Computed values

At the DD-RSH-CAM level, a substitutional Mo impurity at the Y site in bixbyite Y2O3 (on the 8a site with 6 O neighbours at a mean 2.28 Å) shows a full width at half maximum of the emission band at 300 K for electron capture at charge +2 of 0.76 eV.
According to DD-RSH-CAM, a substitutional Co impurity at the Y site in Al3YN4 in #8 (an ordered alloy) (remark: this method missed its lab check on levels) has a 300 K emission peak width (FWHM) for capture of a VBM hole by the -1 charge state of 0.61 eV.
According to HSE, a substitutional Zn impurity at the Sc site in Al7ScN8 in #8 (an ordered alloy) (remark: not checked against measurements) has a full width at half maximum of the emission band at 300 K for electron capture at charge 0 of 0.55 eV.
According to DD-RSH-CAM, a substitutional Ta impurity at the Al site in Al7BN8 in #8 (an ordered alloy, on the 4b site with 4 N neighbours at a mean 1.90 Å) has a 300 K emission peak width (FWHM) for capture of a VBM hole by the +1 charge state of 0.79 eV.
According to HSE, Ba on Hf's site in HfO2 in Pca21 has a full width at half maximum of the emission band at 300 K for electron capture at charge -1 of 0.80 eV.
According to DD-RSH-CAM, a substitutional Ti impurity at the Ga site in Al7GaN8 in #8 (an ordered alloy) (remark: this method missed its lab check on levels) has a 300 K emission peak width (FWHM) for capture of a VBM hole by the 0 charge state of 0.69 eV.
At the HSE level, a substitutional Ti impurity at the In site in zinc blende InP (remark: this method missed its lab check on levels) shows a full width at half maximum of the emission band at 300 K for electron capture at charge +1 of 0.25 eV.
At the HSE level, B on N's site in β-Si3N4 in P63/m (on the 2c site with 3 Si neighbours at a mean 1.73 Å) shows a 300 K emission peak width (FWHM) for capture of a VBM hole by the -1 charge state of 0.70 eV.
At the DD-RSH-CAM level, Re on Mg's site in MgO in Fm-3m shows a 300 K emission peak width (FWHM) for capture of a VBM hole by the +1 charge state of 0.79 eV.
At the DD-RSH-CAM level, a substitutional Er impurity at the Ge site in zinc blende GeSi in #216 (remark: not converged with the cell's size; a charge may not be stable; this method missed its lab check on levels) shows a full width at half maximum of the emission band at 300 K for electron capture at charge 0 of 0.28 eV.
At the DD-RSH-CAM level, Ge on Te's site in 2H-MoTe2 in P63/mmc (remark: a lower state may be missing) shows a 300 K emission peak width (FWHM) for capture of a VBM hole by the -1 charge state of 0.33 eV.
At the HSE level, Cu on Ga's site in alpha-Ga2O3 in R-3c (remark: this method missed its lab check on levels) shows a full width at half maximum of the emission band at 300 K for electron capture at charge 0 of 0.67 eV.
At the DD-RSH-CAM level, interstitial Pd in rutile TiO2 in P42/mnm (remark: a lower state may be missing; this method missed its lab check on levels) shows a 300 K emission peak width (FWHM) for capture of a VBM hole by the +3 charge state of 0.74 eV.
According to HSE, an As interstitial in 4H-SiC (remark: a lower state may be missing; the guest may have taken a host atom's site; this method missed its lab check on levels) has a full width at half maximum of the emission band at 300 K for electron capture at charge +2 of 0.52 eV.
At the HSE level, a substitutional H impurity at the N site in c-BN shows a 300 K emission peak width (FWHM) for capture of a VBM hole by the +1 charge state of 0.95 eV.
At the HSE level, a substitutional La impurity at the Hf site in ZrHfO4 in #65 (remark: a lower state may be missing; a charge may not be stable; not checked against measurements) shows a full width at half maximum of the emission band at 300 K for electron capture at charge 0 of 0.72 eV.